First-principles data

[r²SCAN+rVV10] freestanding polar orthorhombic (Pmn2_1) HfO₂ (100) slab with 8 cation layers, hkl in the 3.4 × 5.1 × 3.8 Å cell setting, 2 H₂O/39 Å² adsorbed on each face (remark: not checked against measurements): mean QTAIM charge of the cations in cation plane 1 from the surface (top and bottom averaged) = 2.64 e, mean QTAIM charge of the cations in cation plane 2 from the surface (top and bottom averaged) = 2.67 e, mean QTAIM charge of the cations in cation plane 3 from the surface (top and bottom averaged) = 2.66 e, mean QTAIM charge of the cations in cation plane 4 from the surface (top and bottom averaged) = 2.66 e
[r²SCAN] tantalum nitride (TaN) [P6̄m2], Pd atom occupying a N lattice site (Pd_N) (remark: not checked against measurements): heat of solution of palladium (references: bulk Pd, N₂) = 10.31 eV
[r²SCAN] a-InGaZnO (In:Ga:Zn = 1:1:4), O atom (bonded to 2 Ga and 2 Zn; to 2 Ga and 1 Zn without the defect; 3.45 Å from the defect) at an O vacancy holding one H (charge +1; as H on metal; the missing O was bonded to 2 Ga and 2 Zn; nearest metals Ga at 1.8 Å, Ga at 1.9 Å, Zn at 2.5 Å, Zn at 2.7 Å and Zn at 3.3 Å) (remark: such values missed their lab check; a learned potential made the glass; includes a lasting rearrangement of the glass): C_Q(¹⁷O) = 3.90 MHz, ηQ = 0.82
[rev-vdW-DF2] Re4 cluster adsorbed on monolayer MoS₂, most stable configuration found, no reaction with the surface (remark: the same calculation in r2SCAN+rVV10 missed its lab check; rests on an intact structure that is metastable against reacting with the surface): energy per atom relative to the bulk metal = 3.38 eV, average energy per atom needed to remove all atoms of the cluster from the surface to vacuum as free atoms = 4.70 eV
[HSE06 (partly with r²SCAN force constants) + T-matrix and Boltzmann transport] cassiterite (tin dioxide), Cl atom occupying an O lattice site (Cl_O), +1 charge state, 1 × 10²⁰ defects per cm³, excluding scattering by free carriers, isotropic average (remark: the same calculation in r2SCAN missed its lab check on dopants that give free carriers; the defect's scattering is probably a little low; rough, as an atom is too loosely held to be harmonic): lattice thermal conductivity reduction at 300 K = 19 %, additional thermal resistivity at 300 K = 5.0 m K/kW
[HSE06 on r²SCAN geometries] Ga-Zn-O in the amorphous phase (Ga:Zn at. ratio 1:1), Ga atom (bonded to 4 O; 3.39 Å from the defect) at interstitial H (charge -1; as H on metal; nearest metals Zn at 1.6 Å, Zn at 1.8 Å, Ga at 2.8 Å, Zn at 2.9 Å and Zn at 2.9 Å) (remark: such values missed their lab check; a learned potential made the glass; usually not the lowest form at this charge): C_Q(⁷¹Ga) = 12.5 MHz
[PBEsol] (101̄0) face of GaN whose topmost Ga atoms each carry one NH₂ and whose topmost N atoms each carry one H, band of the free N-H stretch of hydrogen-bonded NH2 bonded to Ga (one mode per cell) at the reacting site after the step N-H* + HfCl4 → N-HfCl3* + HCl, 1.0 nm² surface cell (remark: not checked against measurements; the product may have lower forms): IR intensity per cell with the field normal to the surface = 0.0 km/mol
[RPBE//r²SCAN+rVV10] hydroxylated (0001) face of hexagonal-phase La₂O₃ in a rearranged configuration with OH, after exchanging 7.5 OH per square nanometer for bromine, reaction OH(surface) + HBr(g) → Br(surface) + H2O(g), 1.20 nm² supercell (remark: not checked against measurements; a rebuilt layer, which a real surface needn't reach): average reaction energy from 5.0 per nm² to this coverage = -1.30 eV
[HSE06 ΔSCF on r²SCAN+rVV10 geometries] bare In0.5Ga0.5As(110), O atom (bonded to Ru, and to 2 In of the surface) of intact adsorbed RuO4, coverage 0.69 per nm² (remark: not checked against measurements; the alloy is an ordered stand-in; a bond of the surface opens; less sure, as electrons probably drifted into a level that the hole pulls down): ΔBE(O 1s) vs. O bonded to Ru in RuO₄(g) = -4.66 eV
[HSE06] zinc blende cadmium telluride [F4̄3m], Nb atom occupying a Cd lattice site (Nb_Cd) (remark: spin-orbit coupling matters here, and is left out; less sure for a partly filled d or f shell; a charge may not be stable): (2+/+) CTL above the VBM = 0.05 eV, (2+/+) CTL below the CBM = 1.53 eV
[G0W0@ωB97X-D3(BJ)//ωB97X-D3(BJ)] gaseous RuO3F, name: fluorotrioxoruthenium (remark: not checked against measurements): vertical ionization energy from occupied level 1 (counted from the HOMO, degenerate levels as one) = 10.7 eV, vertical ionization energy from occupied level 2 (counted from the HOMO, degenerate levels as one) = 12.6 eV, vertical ionization energy from occupied level 3 (counted from the HOMO, degenerate levels as one) = 13.1 eV, vertical ionization energy from occupied level 4 (counted from the HOMO, degenerate levels as one) = 13.4 eV, vertical ionization energy from occupied level 5 (counted from the HOMO, degenerate levels as one) = 14.1 eV, vertical ionization energy from occupied level 6 (counted from the HOMO, degenerate levels as one) = 14.7 eV
[RPBE on rescaled r²SCAN geometries] Ta [P42/mnm], interstitial S, most stable site, S next to 7 Ta, S taken from S2 gas (remark: not checked against measurements): solution energy E_sol excluding zero-point energy = -0.75 eV, E_sol incl. r2SCAN ZPE = -0.70 eV